DFT results

When NiAs-type TiS (+1.5% uniaxial strain parallel to [11-20]) is calculated with DFT (PBE), the DOS near E_F (about ±0.2 eV) is 0.614 states/eV per atom, the energy relative to the unstrained structure is 1.423 meV atom⁻¹ and the uniaxial tensile stress (negative in compression) is 2.142 GPa. When Ir₂Au₂Ga₃Si₃ in Pm, #6 is calculated with DFT (LDA), the DOS near E_F (about ±0.2 eV) is 0.241 states/eV per atom.